Simulation summary

formula; case; theory; surface formation energy [J/m^2]
layered hexagonal MgMoN2; (11-20) surface, 5.8 Å thick film; r²SCAN+D3(BJ); 3.79